First-principles data

formula & symmetry & system & functional & remark & result \\
\hline
O2* → 2 O* on Me-amd-precovered Ru(10-15) (2.4 Me-amd nm⁻²) & - & 1.69 nm² cell, Me-amd: N,N'-dimethylacetamidinate & rev-vdW-DF2 & - & transition-state O–O bond length for the bond being broken 1.53 angstrom; TS imaginary mode frequency with a frozen slab (absolute value) 356 1/cm; net Bader charge of the adsorbate at the transition state -0.96 e; ZPE correction to the forward barrier -0.03 eV \\
amorphous Ga-Zn mixed oxide with a molar Ga-to-Zn ratio of 1:1 & - & O atom (bonded to 1 Ga and 2 Zn; 3.72 Å from the defect) at interstitial H (charge -1; as H on metal; nearest metals Ga at 1.5 Å, Zn at 2.1 Å, Ga at 2.7 Å, Zn at 2.9 Å and Ga at 3.1 Å) & DFT-r2SCAN & not checked against measurements; a learned potential made the glass; usually not the lowest form at this charge; without the cell's charged background, about 0.2 eV higher per unit of positive charge; with the core hole its sign may differ & ΔEB(O 1s, initial state) with respect to the pristine-film O average -0.64 eV; initial-state oxygen 1s core-electron binding energy minus that of the same atom without the defect -0.11 eV \\
HfZrO4 & Pc & Y on Hf's site, polar orthorhombic phase, Hf and Zr in alternate (001) planes, charge +1, spin 1, about C1 symmetry, nucleus: Zr with 7 O at 2.06 to 2.24 Å, 4.21 Å from the atom with the most spin & r2SCAN on HSE06 geometries & a lower, rearranged state exists; the defect's images may have set the spin's place; the isotropic part lacks core polarization; in a test radical the isotropic part was over 25% off the all-electron value & Zr-91 spin-dipolar hyperfine constant A_dip (A∥ = A_iso + 2A_dip) -0.24 MHz \\
wurtzite AlN & P63mc & Hf on Al's site next to Y on Al's site, charge +1, atom: N with 2 Al at 1.88 Å, 1 Hf at 2.02 Å and 1 Y at 2.19 Å, 2.0 Å from the defect & DFT-r2SCAN & - & ground-state q_Bader(N) -2.05 e; Bader charge difference Δq of N (defective minus pristine crystal) 0.35 e \\
aqueous [Ag(C3H2O4)(OH)]²⁻ ion & - & linear, singlet, ligand bound by 1 carboxyl O; ligand, in any protonation state: malonate & B3LYP-D4/C-PCM with no outer waters & - & highest ν_harm 3799 1/cm \\
clean Rh(111) surface & - & band of the up-and-down vibration of H bonded to three Rh (one mode per cell) at the reacting site before the step Cl* + H* → HCl (earlier: HCl dissociates at a bond to H), 1.0 nm² cell & DFT-PBEsol & such values missed their lab check in r2SCAN+rVV10 & band position (harmonic approximation) 1138 1/cm \\
Ta & P42/mnm & interstitial H atom, under 1 bar of H2, if no compound forms & r2SCAN+rVV10 on rescaled r2SCAN geometries & beyond the dilute limit, so only a formal value & log₁₀ solubility of H (H/host atomic ratio) at 100 °C 4.6; log₁₀ solubility of H (H/host atomic ratio) at 400 °C 0.8; log₁₀ solubility of H (H/host atomic ratio) at 800 °C -0.9 \\
cubic InP & F-43m & substitutional Mg impurity at the In site paired with a P vacancy, charge +1, spin 1/2, about C3v symmetry & r2SCAN on HSE06 geometries & this charge is never the stable one & total net spin on indium atoms 0.65 electrons; total net spin on magnesium atoms 0.04 electrons; total net spin on phosphorus atoms 0.31 electrons \\